Computed values

Q: What does PBEsol give for rhombohedral GeSnSTe (R3m) ([11-20]–[0001] shear strain: +1.8%)?
A: The strain energy is 0.964 meV/atom and the tangential stress is 0.672 GPa.

Q: What does AM05 give for chalcopyrite AgAlSe2 ((001) plane strained biaxially by -0.5%)?
A: The strain energy is 0.227 meV/atom and the mean in-plane stress σ_∥ (positive = tensile) is -0.291 GPa.

Q: What does PBEsol+D3(BJ) give for wurtzite AlN (P63mc) (+4.5% shear strain between [1-100] and [11-20])?
A: The strain energy is 7.813 meV/atom and the tangential stress is 5.366 GPa.

Q: What does SevenNet-l3i5 (machine-learned potential) give for GdCu2 (Imma) (+3% biaxial strain in the (001) plane, other dimensions held)?
A: The strain energy is 14.73 meV/atom and the mean in-plane stress σ_∥ (positive = tensile) is 4.017 GPa.